Calculated properties

| formula | space group | case | method | remark | result |
|---|---|---|---|---|---|
| triclinic Cu₂Al₂Se₂TeS | P1 | - | MS2 | doubtful: it includes the strain energy of another functional's geometry | formation energy referenced to the Cc phases of CuAlSeTe and CuAlSeS 17.02 meV/atom |
| triclinic Cu₂HPS₄ | P1 | - | SG4 | doubtful | m_h* (harmonic average over directions) 1.060 m_e |
| Cs2LiFeCl6 | Fm-3m | (110) surface, 14.1 Å film | PBEsol | not the ground state | largest local magnetic moment (spin contribution) 3.869 Bohr magnetons |
| monoclinic TaW₅ | C2/m | neutral tungsten monovacancy (V_W) (site 3 of 3), 36-atom cell | r2SCAN+SOC | - | DOS near E_F (about ±0.4 eV) 0.445 states/eV per atom |
| NiAs-type IrSn | - | manganese on the iridium site (Mn_Ir), 16.7% Mn | PBEsol | - | DOS near E_F (about ±0.4 eV) 0.545 states/eV per atom; spin polarization near E_F -21.32 %; total spin moment per cell 3.393 Bohr magnetons; largest local magnetic moment (spin contribution) 3.334 Bohr magnetons |
| tetragonal VPd₂Ag(110) surface | P4/mmm | 9.8 Å film | r2SCAN | - | calculated bandgap energy 0.00 eV |
| trigonal LiBaAlF₆ | P312 | - | r2SCAN | - | calculated maximum bandgap in the neighbourhood of the Fermi energy 7.928 eV; calculated gap between the highest occupied and lowest unoccupied levels 7.928 eV |
| orthorhombic SnGe₁₁ | C222 | neutral germanium monovacancy (V_Ge) (site 5 of 5), 24-atom cell | WC | - | DOS near E_F (about ±0.4 eV) 0.232 states/eV per atom |
| hexagonal Pd₆Ge₂S | P6̄2m | - | MVS | - | DOS near E_F (about ±0.2 eV) 0.361 states/eV per atom |
| Ta3W2N5 | P-6m2 | neutral Ta vacancy (site 1 of 2), 40-atom cell, from the pure elements | HSE06 | doubtful: it includes the strain energy of another functional's geometry | ΔE_f 1.37 eV |
| tetragonal CrFe₂GaC | P4/mmm | neutral gallium antisite on the iron site (Ga_Fe), 30-atom cell | PBEsol | - | DOS near E_F (about ±0.4 eV) 0.833 states/eV per atom; spin polarization near E_F -14.25 %; total spin moment per cell 15.47 Bohr magnetons; largest local magnetic moment (spin contribution) 0.997 Bohr magnetons |
| tetragonal PdNiAu₆ | I4/mmm | - | SevenNet-l3i5 (machine-learned potential) | - | formation energy 0.04 eV/atom |
| chalcopyrite CdGeP₂ | I4̄2d | rhodium on the cadmium site (Rh_Cd), 1 in 8 | LDA | - | calculated gap between the highest occupied and lowest unoccupied levels 0.000 eV |
| trigonal Sr₂PtIn₆(101̄0) surface | P3̄m1 | 11.4 Å film | r2SCAN | - | E_surf 0.53 J/m^2 |
| tetragonal HfTiCu(110) surface | P4/nmm | 4.3 Å film | r2SCAN | - | E_surf 2.03 J/m^2 |
| In2Al2Te5S | Cm | - | MACE-MPA-0+D3(BJ) (machine-learned potential) | - | mean atomic volume 29.7 Å³ per atom |